First-principles data

## monoclinic SiGe5N8 (space group No. 6), uniaxial [010] strain of -1.5%
GGA-PBEsol results
lattice constant a: 7.994 Å
lattice constant b: 3.007 Å
lattice constant c: 8.007 Å
density: 5.009 g/cm³
mean distance to the nearest neighbour: 1.799 Å
shortest distance from Ge to its first shell of neighbours: 1.811 Å

## Nb3Mo3PtAl (space group Pmm2)
LDA results
lattice constant a: 5.008 Å
lattice constant b: 5.025 Å
lattice constant c: 4.990 Å
density: 10.43 g/cm³
mean distance to the nearest neighbour: 2.566 Å

## tetragonal SrCaHf2O6 (space group No. 121), under biaxial strain of -1.2% in the (001) plane
r²SCAN results
lattice constant a: 5.606 Å
lattice constant c: 8.300 Å
density: 7.394 g/cm³
mean distance to the nearest neighbour: 2.155 Å
shortest distance from Hf to its first shell of neighbours: 2.058 Å
longest distance from Hf to its first shell of neighbours: 2.075 Å

## W2Se3Te, two-dimensional crystal
GGA-PBE results
lattice constant a: 3.380 Å
lattice constant b: 5.842 Å
mean distance to the nearest neighbour: 2.580 Å
height between the outermost atoms: 3.571 Å

## orthorhombic MoCrO6 (space group No. 38), under biaxial strain of +3.6% in the (001) plane
GGA-PBEsol results
lattice constant a: 7.136 Å
lattice constant b: 5.868 Å
lattice constant c: 5.436 Å
density: 3.559 g/cm³
mean distance to the nearest neighbour: 1.696 Å
shortest distance from Cr to its first shell of neighbours: 1.583 Å

## Sr2ZrTiO6 (space group Amm2), at 2 GPa
GGA-PBEsol results
lattice constant a: 7.915 Å
lattice constant b: 5.705 Å
lattice constant c: 5.757 Å
density: 5.243 g/cm³
mean distance to the nearest neighbour: 2.060 Å
shortest distance from Sr to its first shell of neighbours: 2.614 Å

## hexagonal InPbSi (space group No. 194), at 1 GPa
r²SCAN results
lattice constant a: 5.153 Å
lattice constant c: 6.308 Å
density: 8.014 g/cm³
mean distance to the nearest neighbour: 3.035 Å
shortest distance from Pb to its first shell of neighbours: 2.975 Å
longest distance from Pb to its first shell of neighbours: 3.367 Å

## monoclinic ZrTiSiGe (space group No. 6)
GGA-PBEsol results
lattice constant a: 5.192 Å
lattice constant b: 3.744 Å
lattice constant c: 6.801 Å
density: 6.025 g/cm³
mean distance to the nearest neighbour: 2.574 Å
β of the conventional cell: 90.92 °

## hexagonal TiWN2 (space group No. 187), at 4 GPa
r²SCAN results
lattice constant a: 2.859 Å
lattice constant c: 5.475 Å
density: 11.13 g/cm³
mean distance to the nearest neighbour: 2.129 Å

## AgCrTe2 (space group R3m), +1% biaxial strain in the (0001) plane
GGA-PBE results
lattice constant a: 4.151 Å
lattice constant c: 21.53 Å
density: 6.436 g/cm³
mean distance to the nearest neighbour: 2.751 Å
shortest distance from Ag to its first shell of neighbours: 2.717 Å
longest distance from Ag to its first shell of neighbours: 3.091 Å

## cubic double perovskite strontium magnesium tungstate, at 2 GPa
r²SCAN results
lattice constant a: 7.887 Å
density: 6.491 g/cm³
mean distance to the nearest neighbour: 2.102 Å
mean distance from the Mg site to its 6 nearest neighbours: 2.027 Å

## PbSnSe2 (space group R-3m)
GGA-PBEsol results
lattice constant a: 4.259 Å
lattice constant c: 20.89 Å
density: 7.343 g/cm³
mean distance to the nearest neighbour: 2.997 Å